GGA-PBE run on Mg2Zn intermetallic, (001)-oriented slab, t_film ≈ 10 Å, surface ∥ parent {0001}_hex, Ag replacing the outermost Mg (remark: doubtful) finished: density of states within about 0.2 eV of the Fermi energy = 0.379 states/eV per atom
GGA-PBE run on (010) ordered Hf0.5Ti0.5Si surface (space group Pmc21), 15.4 Å thin film finished: density of states within about 0.2 eV of the Fermi energy = 0.624 states/eV per atom
GGA-PBEsol run on (11-20) Co2GeNiSi surface (space group P3m1), 3.8 Å thin film finished: density of states within about 0.2 eV of the Fermi energy = 1.047 states/eV per atom
LDA run on 4Hc-tantalum(IV) selenide, two-dimensional structure, 4-layer slab finished: density of states within about 0.2 eV of the Fermi energy = 0.784 states/eV per atom
LDA run on Cd2Se2SnTe (space group P-3m1) finished: density of states within about 0.2 eV of the Fermi energy = 0.138 states/eV per atom
vdW-DF-C09 run on Mn3Sn (space group P63/mmc), (0001) surface, 4.2 Å film finished: density of states within about 0.2 eV of the Fermi energy = 1.398 states/eV per atom, near-EF spin polarization = 0.99 %, largest atomic spin magnetic moment = 2.561 μB
GGA-PBEsol run on MnFePt (space group P3m1) finished: density of states within about 0.2 eV of the Fermi energy = 1.240 states/eV per atom, average vF = 3.299 10⁵ m/s
GGA-PBEsol run on iron nickel boride FeNiB2, (010)-oriented slab, thickness t ≈ 7 Å (ordered-cell indices), Co substitution at the outermost Fe sites finished: density of states within about 0.2 eV of the Fermi energy = 0.549 states/eV per atom, near-EF spin polarization = -10.91 %, largest atomic spin magnetic moment = 0.786 μB
r²SCAN run on Ti2ZnSn intermetallic (space group Pmmm), (110)-oriented surface, 7.1 Å thin film finished: density of states within about 0.2 eV of the Fermi energy = 1.109 states/eV per atom
r²SCAN run on (10-10) hexagonal Laves phase zirconium dialuminide surface, 13.7 Å thin film finished: density of states within about 0.2 eV of the Fermi energy = 0.424 states/eV per atom
GGA-PBEsol run on hexagonal vanadium disilicide finished: density of states within about 0.2 eV of the Fermi energy = 0.582 states/eV per atom
GGA-PBEsol run on Ni2B (space group I4/mcm) finished: density of states within about 0.2 eV of the Fermi energy = 0.636 states/eV per atom
GGA-PBEsol run on PdIr (space group R-3m) finished: density of states within about 0.2 eV of the Fermi energy = 1.242 states/eV per atom, average vF = 4.055 10⁵ m/s
rev-vdW-DF2 run on CaHfNP (space group R3m) finished: density of states within about 0.2 eV of the Fermi energy = 0.158 states/eV per atom, average vF = 5.483 10⁵ m/s
GGA-PBEsol run on Co2Cu (space group P2/m), (001) surface, 12.1 Å film finished: density of states within about 0.2 eV of the Fermi energy = 1.072 states/eV per atom, near-EF spin polarization = -68.79 %, largest atomic spin magnetic moment = 1.750 μB
r²SCAN+rVV10 run on titanium tin selenide TiSnSe4 (space group C2/m) finished: density of states within about 0.2 eV of the Fermi energy = 0.279 states/eV per atom